DFT results

Within DFT-r2SCAN, N interstitial at the Lomer dislocation in silicon (Si) (space group Fd-3m) (Burgers vector 1/2⟨110⟩, line along ⟨110⟩, glide plane (001), core structure: 5/7 ring, one defect per 15.4 Å of line) (remark: the crystal between the cell's cores is strongly sheared) is found to have a nearest-neighbor distance of N in bulk, q = 0 of 1.72 Å, a q_Löwdin(N), bulk, defect charge 0 of -0.94 e, a Hirshfeld magnetic moment of N in the bulk in charge state 0 of 0.04 μ_B and a relaxation volume in the bulk, charge state 0 of 4.6 Å³.